First-principles data

[r²SCAN+U] brownmillerite-type Ca2Co2O5 (Pbcm): Co–O nearest-neighbor distance = 1.80 Å, Ca–O nearest-neighbor distance = 2.29 Å
[HSE06] FeO6PaRa2 (Fm-3m): calculated direct gap Eg^dir = 3.57 eV, calculated band gap including spin-orbit coupling = 3.29 eV
[r2SCAN] AcB2O6Y (C2/c): distance to the convex hull = 27 meV/atom, energy of cohesion = 7.05 eV atom⁻¹, density = 5.77 g/cm3, spin-orbit-corrected formation energy per atom = -3.342 eV atom⁻¹
[HSE06] Li6Nb2O7 (P-1): calculated direct gap Eg^dir = 1.44 eV, calculated band gap including spin-orbit coupling = 1.29 eV